DFT results

glassy silicon magnesium oxynitride (Si0.81Mg0.19O1.576N0.156); r2SCAN+rVV10 (remark: a learned potential made the glass; this method failed its lab check; its conductivities tend to be low); AF thermal conductivity at 600 K 1.23 W/(m K)
glassy zirconium strontium oxynitride (Zr0.53Sr0.47O1.17N0.24); r2SCAN+rVV10 (remark: a learned potential made the glass; this method failed its lab check; its conductivities tend to be low); AF thermal conductivity at 600 K 0.822 W/(m K)
glassy Se0.54As0.27Si0.1Ge0.09; r2SCAN+rVV10 (remark: a learned potential made the glass; this method failed its lab check; its conductivities tend to be low); AF thermal conductivity at 600 K 0.143 W/(m K)
glassy Ti0.6Si0.2La0.14Hf0.06Ox; r2SCAN+rVV10 (remark: a learned potential made the glass; this method failed its lab check; its conductivities tend to be low); AF thermal conductivity at 100 K 0.432 W/(m K); AF thermal conductivity at 150 K 0.619 W/(m K); AF thermal conductivity at 200 K 0.756 W/(m K); AF thermal conductivity at 250 K 0.857 W/(m K); AF thermal conductivity at 400 K 1.02 W/(m K); AF thermal conductivity at 500 K 1.08 W/(m K)
amorphous C56H28Si11O5 at 1.690 g/cm³; r2SCAN+rVV10 (remark: a learned potential made the glass; this method failed its lab check; its conductivities tend to be low); AF thermal conductivity at 600 K 0.785 W/(m K)
amorphous Al58Mg21Ti21 oxide; r2SCAN+rVV10 (remark: a learned potential made the glass; this method failed its lab check; its conductivities tend to be low); AF thermal conductivity at 100 K 0.573 W/(m K); AF thermal conductivity at 150 K 0.881 W/(m K); AF thermal conductivity at 200 K 1.11 W/(m K); AF thermal conductivity at 250 K 1.27 W/(m K); AF thermal conductivity at 400 K 1.54 W/(m K); AF thermal conductivity at 500 K 1.63 W/(m K)
amorphous In41Sn36Ga23 oxide; r2SCAN+rVV10 (remark: a learned potential made the glass; this method failed its lab check; its conductivities tend to be low); AF thermal conductivity at 100 K 0.428 W/(m K); AF thermal conductivity at 150 K 0.569 W/(m K); AF thermal conductivity at 200 K 0.667 W/(m K); AF thermal conductivity at 250 K 0.736 W/(m K); AF thermal conductivity at 400 K 0.842 W/(m K); AF thermal conductivity at 500 K 0.874 W/(m K)
amorphous Ge40S21Te21Se18; r2SCAN+rVV10 (remark: a learned potential made the glass; this method failed its lab check; its conductivities tend to be low); AF thermal conductivity at 100 K 0.153 W/(m K); AF thermal conductivity at 150 K 0.164 W/(m K); AF thermal conductivity at 200 K 0.169 W/(m K); AF thermal conductivity at 250 K 0.171 W/(m K); AF thermal conductivity at 400 K 0.174 W/(m K); AF thermal conductivity at 500 K 0.174 W/(m K)
glassy Si0.75Zr0.17B0.08Ox; r2SCAN+rVV10 (remark: a learned potential made the glass; the cells have voids; this method failed its lab check; its conductivities tend to be low); AF thermal conductivity at 100 K 0.397 W/(m K); AF thermal conductivity at 150 K 0.533 W/(m K); AF thermal conductivity at 200 K 0.626 W/(m K); AF thermal conductivity at 250 K 0.694 W/(m K); AF thermal conductivity at 400 K 0.817 W/(m K); AF thermal conductivity at 500 K 0.863 W/(m K)
glassy SiNH (atomic ratio Si:N:H = 70:19:11, mass density 2.304 g cm⁻³); r2SCAN+rVV10 (remark: a learned potential made the glass; this method failed its lab check; its conductivities tend to be low); AF thermal conductivity at 600 K 0.777 W/(m K)
glassy silicon aluminum zirconium yttrium oxynitride (Si0.7Al0.13Zr0.09Y0.08O0.987N0.605); r2SCAN+rVV10 (remark: a learned potential made the glass; this method failed its lab check; its conductivities tend to be low); AF thermal conductivity at 100 K 0.424 W/(m K); AF thermal conductivity at 150 K 0.635 W/(m K); AF thermal conductivity at 200 K 0.792 W/(m K); AF thermal conductivity at 250 K 0.908 W/(m K); AF thermal conductivity at 400 K 1.11 W/(m K); AF thermal conductivity at 500 K 1.19 W/(m K)
glassy germanium titanium oxide (Ti/(Ge+Ti) = 0.14); r2SCAN+rVV10 (remark: a learned potential made the glass; this method failed its lab check; its conductivities tend to be low); AF thermal conductivity at 600 K 0.675 W/(m K)